Crystal	Case	Method	Remark	Equilibrium charge state for E$_F$ = E$_{VBM}$ of 4H-SiC [e]	Lowest-formation-energy charge state at the 4H-SiC conduction band minimum [e]
C_Si + H near the 4H-SiC/SiO$_2$ interface (polar faces)	6.4 Å into the 4H-SiC from interface 2, the C face, (000-1), of 4H-SiC against SiO2	TASK	one site in one model; shallow levels aren't counted; the passivant doesn't stay bonded at the defect	1	-1
C-site vacancy in the interface region of Al$_2$O$_3$ on a 4H-SiC(0001) substrate	4.0 Å into the 4H-SiC from interface 1, the Si face, (0001), of 4H-SiC against Al2O3, at a site bonded to 4 Si	r2SCAN	one site in one model; shallow levels aren't counted	2	-2